Calculated properties

## clean C54-TiSi₂(001) slab, reacted Ta(NMe2)5 (split into C8H24N4Ta (on Si and Ti) and C2H6N (on Ti)), adsorbed at a surface density of 0.64 × 10¹⁴ per cm²
r²SCAN on r²SCAN+rVV10 geometries results
remark: the thin slab distorts; the surface is metastable, as it has a lower form; other products may be lower
work function of the adsorbate-covered surface: 3.09 eV

## aluminum in place of an ruthenium atom in amorphous Ru₈₀P₂₀, site average
PBEsol on r²SCAN geometries results
remark: not checked against measurements; a learned potential made the glass; sites were chosen for an easy hop of the host's atom
solute–vacancy binding energy for an adjacent Ru vacancy (positive = attraction): 0.19 eV
energy barrier for hopping into an adjacent Ru vacancy: 0.38 eV

## substitutional H on an O site (H_O) in low-density amorphous InGaZnO₄ (5.53 g/cm³), site average
HSE06 (relaxed in HSE06) results
remark: a learned potential made the glass; not checked against measurements
vacancy-filling energy per H relative to H₂ gas, with charge 0 empty and +1 filled and the Fermi energy at the conduction-band minimum (negative if favorable): -0.16 eV
vacancy-filling energy per H relative to H₂ gas, with charge +2 empty and +1 filled and the Fermi energy at the conduction-band minimum (negative if favorable): -0.65 eV

## the gas-phase dissociation SiH3(tBu) → SiH3 + tBu
PBE0-D3(BJ)//ωB97X-D3(BJ) results
remark: not checked against measurements
BDE at 0 K: 3.12 eV